According to r2SCAN+rVV10//rev-vdW-DF2, the reaction Ta((CH3)3CN)(N(CH3)2)3* + H* → Ta((CH3)3CN)(N(CH3)2)2* + HN(CH3)2* on Al-terminated Al3Ta(110) (remark: the same calculation in rev-vdW-DF2 missed its lab check) has a reaction barrier referenced to the separately adsorbed reactants of 1.23 eV.

At the B2GP-PLYP-D3(BJ)//ωB97X-D3(BJ) level, the gas-phase dissociative ionization e⁻ + ReO2Me → Re(O)Me⁺ + O + 2 e⁻ (remark: not checked against measurements; a ground state's spin is unsure) shows a thermochemical reaction threshold ΔE(0 K) of 15.54 eV.

At the binary-encounter-Bethe (BEB) theory on Hartree-Fock orbitals with an ωB97M-V threshold level, gaseous SiH2(OSiMe3) (name: dihydrido(trimethylsiloxo)silicon) (remark: not checked against measurements) shows a σ_ion (total, electron impact, 50 eV) of 15.7 Å², a σ_ion (total, electron impact, 70 eV) of 16.6 Å², a σ_ion (total, electron impact, 100 eV) of 16.0 Å², a σ_ion (total, electron impact, 200 eV) of 12.6 Å², a σ_ion (total, electron impact, 500 eV) of 7.30 Å² and a σ_ion (total, electron impact, 1000 eV) of 4.40 Å².

According to rev-vdW-DF2, MoNF3* decomposition to MoNF2* + F* over Mo/N-terminated β-Mo2N(001) (remark: this method puts whole depositions too far uphill) has a ΔE of reaction with adsorbates at infinite separation of 0.50 eV.

According to DLPNO-CCSD(T)/CBS//B3LYP-D4 plus ωB97M-V/SMD solvation, the aqueous reaction CH3C(O)OOH + Si(OH)3(SiH2OH) → CH3COOH + Si(OH)3(OSiH2OH) (undissociated molecules at 1 mol/L in pure water, no explicit solvent) (remark: checked against only a few measurements) has a ΔG of reaction (25 °C) of -594.0 kJ mol⁻¹.

According to PBEsol ΔSCF on r2SCAN geometries, an O atom (bonded to 3 Hf at 2.04 to 2.21 Å; 3.1 Å from the defect's centre; 4.3 Å into the monoclinic HfO2(001) from the electrode's outer plane) at Al on Hf's site (2.8 Å into the monoclinic HfO2(001) from the electrode's outer plane) in a stack of m-HfO2(001) between two Ti3AlC(001) contacts (remark: atoms' shifts narrowly missed their lab check; one small model of the interface; the stack's own moments are left out; the shift's zero is unsure by a few tenths of an eV) has a BE(O 1s) − mean BE(O 1s in defect-free monoclinic HfO2(001), 3–5.5 Å from the metal) of -0.41 eV, an initial-state O 1s binding-energy shift with respect to the mean peak position 3–5.5 Å from the metal in monoclinic HfO2(001) without the defect of -0.43 eV and a final-state part of the O 1s CLS vs. the mean line in pristine m-HfO2(001) at 3–5.5 Å from the metal of 0.02 eV.

According to r2SCAN, the Cu-S pair (Cu on Al's site and S off-centre on a vacant Al site) in Al (Fm-3m) (108-site supercell) (remark: this method missed its lab check on indium's pairs in Cu and Ag; may include binding to the vacancy beside S; may not be converged with the k-mesh) has a maximum binding energy among the configurations examined (attraction positive) of 0.121 eV.

At the r2SCAN+rVV10 level, the reaction O-[C3H9Si]* + Mo(NMe2)4 → O-Mo(NMe2)3* + [C3H9Si]NMe2 (Mo(NMe2)4 = tetrakis(dimethylamido)molybdenum) at a full inhibitor layer of (dimethylamino)trimethylsilane (bound by SiMe3(NMe2) + H* → SiC3H9* + C2H7N; 2.7 per nm²) on amorphous Al2O3 with 7.2 OH/nm² (surface cell area 1.11 nm²) (remark: not checked against measurements; one patch of a glass that a learned potential made; the slab has a lower form) shows an energy of the transition state with respect to the separated reactants of 1.53 eV, an activation barrier from the adsorbed state of 2.19 eV, a reaction energy to the adsorbed products, relative to the separated reactants of 1.31 eV and a ΔE, separated reactants → separated products of 0.38 eV.

According to r2SCAN, an O atom (neighbours In at 2.11 Å (which has 5 O), In at 2.24 Å (6 O), In at 2.25 Å (5 O), In at 2.26 Å (5 O); 3.46 Å from the defect) at interstitial H (charge -1; as H on metal; nearest metals In at 1.9 Å, In at 2.0 Å, In at 2.2 Å, Zn at 2.9 Å and In at 3.5 Å) in amorphous indium gallium zinc oxide with an atomic ratio of In:Ga:Zn = 5:1:6 (remark: such values missed their lab check; a learned potential made the glass; usually not the lowest form at this charge; includes a lasting rearrangement of the glass) has a nuclear quadrupole coupling constant C_Q of ¹⁷O of -2.16 MHz and an electric field gradient asymmetry parameter of 0.83.

At the rev-vdW-DF2 level, the reaction AlBr* + H* → Al* + HBr* on Al-terminated γ-TiAl(110) (remark: this method puts whole depositions too far uphill) shows a ΔE of reaction with adsorbates at infinite separation of 2.50 eV.

According to r2SCAN+rVV10, an unsupported (001) nanosheet comprising 8 cationic layers of orthorhombic Pca21-ZrO2 (bulk polarization along c, both surfaces with 2 H2O adsorbed apiece per 27 Å² cell, surface polarity assigned as cleaved) (remark: not checked against measurements; the film left that phase as it relaxed, and what it became depends on the search) has an excess normal force per unit width per face along the 5.06 Å cell edge (positive in tension) of -9.43 N/m, a half the slab's total excess 2D stress perpendicular to the 5.06 Å lattice vector (tensile positive) of -9.05 N/m and a magnitude of the excess stress σxy per face (x along the 5.06 Å cell edge) of 0.03 N/m.

At the r2SCAN level, a Zn atom (bonded to 4 O; 2.72 Å from the defect) at interstitial H (charge -1; as a hydroxyl; nearest metals Zn at 2.4 Å, Zn at 2.4 Å, Zn at 2.6 Å, Zn at 2.6 Å and Zn at 2.7 Å) in a-Ga-Zn-O (cation ratio Ga:Zn = 1:5) (remark: not checked against measurements; a learned potential made the glass; metals trap two of the electrons, and in HSE06 such forms are almost never as stable as charge +1; includes a lasting rearrangement of the glass; without the cell's charged background, about 0.2 eV higher per unit of positive charge; with the core hole its sign may differ) shows a Zn 1s binding energy shift without final-state effects, relative to the Zn average in the defect-free film of 0.40 eV and a Zn 1s binding energy shift in the initial-state approximation, relative to the same atom without the defect of 0.28 eV.

At the rev-vdW-DF2//r2SCAN+rVV10 level, the reaction AsH3(g) → AsH2* + H* (dissociative adsorption) at the two atoms of one dimer (bare As and bare As) on adsorbate-free InAs(001)-β2(2×4) (at a top dimer, A_cell = 2.96 nm²) (remark: r2SCAN+rVV10 missed its lab check on barriers; the saddle may be that of another motion) shows an activation barrier relative to an intermediate of 1.23 eV, an ETS − E(separated reactants) of 0.69 eV and an Eb,rev from an intermediate state of 1.32 eV.

According to r2SCAN on r2SCAN+rVV10 geometries, an N atom (bonded to 2 C and Zr, and to Mg of the surface; one of 3 alike) of intact adsorbed ZrCp(NMe2)3 on bare MgO(100) (coverage 0.71 per nm²) (remark: a bond of the surface opens) has a ground-state q_Bader(N) of -1.32 e, a N Bader charge (core-hole state, incl. hole charge) of -1.23 e, a change in adsorbate Bader electron population from the ground state to the core-hole state (overestimates electron transfer) of 0.13 and a range of initial-state N 1s core-level shifts among like atoms (max − min) of 0.24 eV.

According to PBEsol ΔSCF on r2SCAN+rVV10 geometries, a surface O atom (bonded to 3 Hf, and to Hf of the adsorbate; 1.5 Å below the adsorbate-free surface's top heavy atom) beside the adsorbed product of the step O-H* + O-Hf(C5H5)(NMe2)2* → (O)2Hf(C5H5)(NMe2)* + HNMe2 (earlier: HfCp(NMe2)3 binds at O-H and loses NMe2 as HNMe2) on hydroxylated monoclinic HfO2(-111), with 2.3 terminal OH and 2.3 bridging OH per nm² (coverage 0.76 per nm²) (remark: its lab check passed, but had no case like this; the product may have lower forms) has an O 1s core-electron binding energy (CEBE) from the adsorbate-free substrate's vacuum level on a scale anchored to one measured line of 534.85 eV and a ΔBE(O 1s) vs. the substrate peak of -0.50 eV.

According to r2SCAN+rVV10//rev-vdW-DF2, the reaction NH3* → NH2* + H* on Rh(111) precovered with 1.3 acac per nm² (1.57 nm² cell, acac: acetylacetonate) (remark: the same calculation in rev-vdW-DF2 missed its lab check on clean surfaces' barriers; the slab's lower magnetic state isn't used) has an energy barrier for the surface reaction from the adsorbed initial state of 1.47 eV and an Ea,rev (from separately adsorbed products) of 1.27 eV.

According to r2SCAN with semicore states, an In atom (bonded to 5 O at 2.09 to 2.22 Å) in amorphous indium gallium zinc oxide with an atomic ratio of In:Ga:Zn = 10:1:1 (defect-free quenched configuration #1) (remark: such values missed their lab check, which had only other elements; a learned potential made the glass; the sign means little, as η is near 1) has a C_Q(¹¹⁵In) of 277 MHz.

According to r2SCAN, Ta at the Σ5 (210)[001] symmetric tilt grain boundary in bcc Mo (one solute atom per 0.89 nm²) (remark: only its sign was checked against measurements) has a free-surface minus interface segregation energy per solute atom (Rice-Wang, negative = embrittling), with the most stable site on either fracture surface of 0.11 eV and a segregation-induced change in ideal work of fracture per unit area, solute at its most stable site on either fracture surface of 0.02 J/m2.

At the transition-state theory on optB88-vdW//r2SCAN+rVV10 level, the reaction [C5HF6O2]* + Ru(tmm)(CO)3 → [C5HF6O2]Ru(tmm)(CO)2* + CO (Ru(tmm)(CO)3 = tricarbonyl(trimethylenemethane)ruthenium) at a full inhibitor layer of hexafluoroacetylacetone (enol) (bound by Hhfac + NH2* → C5HO2F6* + NH3; 1.7 per nm²), less one molecule per cell, on amorphous Si3N4 with surface densities of 4.3 NH2 and 4.3 NH per nm² (1.16 nm² supercell, gas pressure 10 Pa) (remark: not checked against measurements; its edge-sharing tetrahedra may be unusually reactive; one patch of a glass that a learned potential made; the slab has a lower form; with estimated vibrations) shows a common logarithm of the forward reaction rate coefficient (per second, from the adsorbed state) at 250 °C of -4.9.

According to PBE0-D3(BJ), gaseous Ga(EtCp) has a shortest Ga-C bond length (center to ligand) of 2.406 Å, a longest Ga–C distance from central atom to ligand of 2.426 Å, a central Ga atomic charge from intrinsic atomic orbitals of 0.26 e and a q(Ga) of the central atom from Bader analysis of 0.49 e.

At the r2SCAN on r2SCAN+rVV10 geometries level, the reaction Si-C + H2 → Si-H + H-C of one molecule with one Si-C bond in non-crystalline SiBCN with 8 atom % H (represented by Si28B24N54C8H10) (for one representative 1.96 Å Si–C bond, attacked Si coordinated by 3 N and 1 C, leaving C by 1 B and 3 Si, at 80°, 108° and 134° to the breaking bond) (remark: not checked against measurements; the glass is a bond-switching model; this glass's gap and easiest reactions may be those of defects) shows an initial-state energy (molecule next to the bond) referenced to the free gas and the bare glass of 2.67 eV.

At the optB88-vdW//rev-vdW-DF2 level, the reaction BH2OC(CH3)(CHC(CH3)(O))* → acac* + BH2* on Ru(10-11) (acac: acetylacetonate) (remark: the same calculation in rev-vdW-DF2 missed its lab check) shows an energy barrier for the surface reaction from the adsorbed initial state of 0.81 eV and an ETS − E(gas-phase reactant) of -1.94 eV.

According to PBE0-D3(BJ)//ωB97X-D3(BJ), the ligand redistribution IrF6(g) + SiH2Cl2(g) → IrHF5(g) + SiHCl2F(g) (remark: not checked against measurements; strong spin-orbit coupling is left out) has a reaction enthalpy ΔHr (298 K) of -149.7 kJ mol⁻¹.

According to r2SCAN+rVV10, a free-standing (011) film of 8 cation layers cut from polar orthorhombic (Pca21) Hf0.5Zr0.5O2 (polar axis c, Hf and Zr in alternate planes, with 1 HF taken up on each face per 37 Å² cell) (remark: not checked against measurements; it may have no barrier to the lower form; only metastable) has an average Bader charge per cation in cation layer 1 from the P+ surface of 2.64 e, an average Bader charge per cation in cation layer 2 from the P+ surface of 2.67 e, an average Bader charge per cation in cation layer 3 from the P+ surface of 2.66 e, an average Bader charge per cation in cation layer 4 from the P+ surface of 2.67 e, an average Bader charge per cation in cation layer 5 from the P+ surface of 2.67 e and an average Bader charge per cation in cation layer 6 from the P+ surface of 2.67 e.